First-principles data

DFT (r2SCAN) gives Ag3Cd2BiO6 (010) in C2/m (d_slab = 15.2 Å) a conduction band minimum below the vacuum level of 5.03 eV. hybrid DFT (HSE06) gives 2H-gold a density of states within about 0.2 eV of the Fermi energy of 0.246 states/eV per atom and an average band velocity magnitude at E_F of 15.83 10⁵ m/s. rVV10 gives Ag substituting for Cd in Cu2CdSiS4 in Pmn21 (1 in 4) a calculated largest eigenvalue gap in the neighborhood of the Fermi level of 1.142 eV and a calculated energy gap between occupied and unoccupied states of 0.000 eV. As measured, undoped Cu2CdSiS4 (wurtz-stannite, Pmn21) has a band gap of 2.45 eV (300 K, indirect). hybrid DFT (HSE06) predicts that Si3Ge2Sn (010) in Cm (slab thickness 6.0 Å, H-passivated) has a calculated direct band gap of 1.961 eV and a surface energy γ relative to the bulk crystal and gas-phase H2 of 0.187 J/m². PET-MAD-S 1.6 (machine-learned potential) predicts that Sc-site Lu (12-fold site) in Sc3Zn9Al2 in C2/m (on 1 of 6 sublattice sites) has a substitution energy E_sub of -0.12 eV. HISS gives a neutral S monovacancy in a sheet of WSTe (cell size N_atoms = 36) a calculated largest eigenvalue gap in the neighborhood of the Fermi level of 1.464 eV and a calculated energy gap between occupied and unoccupied states of 1.464 eV. PET-OMat-S (machine-learned potential) gives Mg-site Sn in Ba2MgPtO6 in Fm-3m (on 1 of 4 sublattice sites) a substitution energy E_sub of 1.24 eV. r2SCAN+rVV10 predicts that Mn-site Sb in Na2MnGeO4 in Pc (on 1 of 4 sublattice sites) has a calculated largest eigenvalue gap in the neighborhood of the Fermi level of 1.430 eV and a calculated energy gap between occupied and unoccupied states of 0.376 eV. hybrid DFT (HSE06) gives a neutral N monovacancy (site 4 of 5) in Ga3Al3N5P in Pm (cell size N_atoms = 24) a calculated energy gap between occupied and unoccupied states of 0.000 eV. DFT (r2SCAN) predicts that Y2Ge3N4O3 (100) in P-42_1m (d_slab = 11.7 Å) has a specific surface energy of 1.98 J/m². DFT (r2SCAN) gives Lu substituting for Y in Y2CoS2Te2O14 in P-1 (1 in 4) a total magnetic moment per cell of 6 μ_B and a largest single-site spin moment (m_max) of 2.641 μ_B. hybrid DFT (HSE06) gives Ga substituting for Zn (next to 3 Pd) in Ba4PdCuZn2 in P-6m2 (1 in 8) a density of states within about 0.4 eV of the Fermi energy of 0.734 states/eV per atom. DFT (PBEsol) gives ScRh2Si (100) in I4/mmm (d_slab = 6.2 Å) a specific surface energy of 1.87 J/m². PBEsol+DMFT predicts that Co3Zn in P-6m2 has a largest persistent d-electron local moment in the paramagnet of 0.733 μ_B, a largest instantaneous d-shell magnetic moment of 1.616 μ_B and a mass enhancement m*/m of 2.214. DFT (r2SCAN) gives a neutral Sn-on-Nb antisite in TiNb2Sn in P42/mmc (32-atom cell) (remark: doubtful: the average over energy may be far from the value at the Fermi level itself, and can even change the other way) a density of states within about 0.4 eV of the Fermi energy of 0.988 states/eV per atom. hybrid DFT (HSE06) predicts that Sn-site In in Rh6SnSb in Fm-3m (on 1 of 4 sublattice sites) has a substitution energy E_sub of 0.76 eV.